Computed values

1. AlTlNa₂S₄ in I4̄, no. 82: a calculation of effective masses (r2SCAN on HSE06's structure, without spin-orbit coupling) splitting between the spin-up and spin-down valence band maxima 0.00 eV